Calculated properties

* otherwise H-covered Si(001)-2×1, reaction SiH3Cl(g) → SiH3* + Cl* (dissociative adsorption) at the two atoms of one dimer (bare Si and bare Si), 2.36 nm² cell: transition-state theory on r2SCAN+rVV10 (remark: this method missed its lab check on barriers) log10 of the rate constant in s⁻¹ from the adsorbed state at 800 °C 11.7, log10 of the rate constant in s⁻¹ from the adsorbed state at 1000 °C 11.8
* hydroxylated α-cristobalite SiO2(101) (single silanols, 4.9 OH/nm²), reaction O-H* + Si2Cl6 → O-SiCl3* + SiHCl3 (first ligand exchange; SiCl3 = trichlorosilyl), computational cell spanning 1.63 nm^2: transition-state theory on HSE06-D3(BJ)//r2SCAN+rVV10 (remark: r2SCAN+rVV10 missed its lab check on barriers; a higher saddle may lie on the way) log10 of the rate constant (s⁻¹) for reaction from the adsorbed state at 300 °C -0.6, log10 of the rate constant (s⁻¹) for reaction from the adsorbed state at 400 °C 1.2
* β-Si3N4(0001), surface coverage 6.0 NH2 nm⁻² and 6.0 NH nm⁻², reaction N-H* + SiMe3Cl → N-SiMe3* + HCl (first ligand exchange), 1.50 nm² simulation cell: transition-state theory on rev-vdW-DF2//r2SCAN+rVV10 (remark: r2SCAN+rVV10 missed its lab check on barriers) log10 of the rate constant in s⁻¹ from the adsorbed state at 300 °C 2.6, log10 of the rate constant in s⁻¹ from the adsorbed state at 400 °C 3.8
* adsorbate-free Si(001)-(2×1) with one P atom immediately below the reaction site, reaction SiH3CH3(g) → SiH2CH3* + H* (dissociative adsorption) at the two atoms of one dimer (bare Si and bare Si), 2.36 nm² simulation cell: transition-state theory on r2SCAN+rVV10 (remark: this method missed its lab check on barriers) log10 of the rate constant in s⁻¹ from the adsorbed state at 800 °C 10.8, log10 of the rate constant in s⁻¹ from the adsorbed state at 1000 °C 11.0
* clean As-terminated Si(001)-(2×1), reaction Al (adatom) + As (top layer) → Al (top layer) + As (adatom) (an adatom's exchange into the top layer), 2.36 nm² simulation cell: transition-state theory on RPBE//r2SCAN+rVV10 (remark: not checked against measurements; a lower path may exist) log k (base 10, s⁻¹), 400 °C 3.2, log k (base 10, s⁻¹), 600 °C 5.3, log k (base 10, s⁻¹), 800 °C 6.6, log k (base 10, s⁻¹), 1000 °C 7.5
* H-terminated Ge(110) except at the reaction site, reaction Si2H5* → SiH* + SiH4(g) (elimination from an adsorbed fragment; the group's SiH3 leaves with one of its own H atoms) at two bonded surface atoms (Ge-Si2H5 and Ge-H), 1.36 nm² simulation cell: transition-state theory on ωB97M-V//r2SCAN+rVV10 with a CCSD(T) cluster correction (remark: not checked against measurements; the products lie above the transition state) log k (base 10, s⁻¹), 300 °C -3.8, log k (base 10, s⁻¹), 400 °C -1.3, log k (base 10, s⁻¹), 500 °C 0.6
* hydroxylated wurtzite ZnO(0001) with 5.6 bridging OH/nm², reaction O-H* + O-ZnEt* → (O)2Zn* + C2H6 (later ligand exchange; following O-H* + ZnEt2 → O-ZnEt* + C2H6; the grafted Zn is bonded to one O and one OH of the surface), 1.08 nm² simulation cell: transition-state theory on r2SCAN+rVV10 (remark: this method missed its lab check on barriers; may be largely strain; the polar slab has an unscreened field) log k (base 10, s⁻¹), 100 °C -6.2, log k (base 10, s⁻¹), 200 °C -2.4, log k (base 10, s⁻¹), 300 °C 0.1, log k (base 10, s⁻¹), 400 °C 1.9
* clean Si(001)-2×1, with its top layer of Ge, reaction Sb (second layer) + Ge (top layer) → Sb (top layer) + Ge (second layer) (direct exchange between the top two layers; the two bonded atoms swap places directly, with no adatom or vacancy to help), 2.36 nm² cell: transition-state theory on HSE06-D3(BJ)//r2SCAN+rVV10 (remark: not checked against measurements) log k (base 10, s⁻¹), 400 °C 3.1, log k (base 10, s⁻¹), 600 °C 5.5, log k (base 10, s⁻¹), 800 °C 7.0, log k (base 10, s⁻¹), 1000 °C 8.0
* (2×1)-reconstructed Si0.5Ge0.5(100) surface with each dimer atom capped by a single hydrogen atom, reaction Si-H* + ZrCl4 → Si-ZrCl3* + HCl (ligand exchange on a hydrogen-ended surface), 1.22 nm² simulation cell: transition-state theory on rev-vdW-DF2//r2SCAN+rVV10 (remark: not checked against measurements; one random arrangement of the alloy; the products lie above the transition state) log10 of the rate constant in s⁻¹ from the adsorbed state at 300 °C -0.1, log10 of the rate constant in s⁻¹ from the adsorbed state at 400 °C 1.9
* bare monoclinic ZrO2(-111), ligand transfer O* + NbF5 → O-NbF4* + F*, which hands F to a top Zr atom (originally bonded to 6 O), 1.33 nm² cell: transition-state theory on rev-vdW-DF2//r2SCAN+rVV10 (remark: not checked against measurements; a higher saddle may lie on the way) log10 of the rate constant (s⁻¹) from the adsorbed state at 150 °C 7.5, log10 of the rate constant (s⁻¹) from the adsorbed state at 250 °C 8.4, log10 of the rate constant (s⁻¹) from the adsorbed state at 350 °C 9.1
* AlN(10-10) passivated with one NH2 group per top-layer Al and one H atom per top-layer N, reaction N-H* + GaMe3 → N-GaMe2* + CH4 (first ligand exchange), computational cell spanning 0.93 nm^2: transition-state theory on rev-vdW-DF2//r2SCAN+rVV10 (remark: r2SCAN+rVV10 missed its lab check on barriers) log10 of the rate constant (s⁻¹) for reaction from the adsorbed state at 100 °C -3.5, log10 of the rate constant (s⁻¹) for reaction from the adsorbed state at 200 °C 0.0, log10 of the rate constant (s⁻¹) for reaction from the adsorbed state at 300 °C 2.2, log10 of the rate constant (s⁻¹) for reaction from the adsorbed state at 400 °C 3.8
* H-terminated Si(001)-(2×1) apart from the reaction site, with one subsurface Ga atom directly below the reaction site, reaction SiH2Cl2(g) → SiH2Cl* + Cl* (dissociative adsorption) at the two atoms of one dimer (bare Si and bare Si), 2.36 nm² simulation cell: transition-state theory on rev-vdW-DF2//r2SCAN+rVV10 (remark: r2SCAN+rVV10 missed its lab check on barriers) log10 of the rate constant in s⁻¹ from the adsorbed state at 800 °C 10.3, log10 of the rate constant in s⁻¹ from the adsorbed state at 1000 °C 10.5